Cu2HgSnSTe3 (Cm) by r²SCAN => lattice constant a 8.606 Å, lattice constant b 8.629 Å, lattice constant c 7.350 Å, density 6.415 g/cm³, mean distance to the nearest neighbour 2.477 Å, mean distance from S to its 4 nearest neighbours 2.433 Å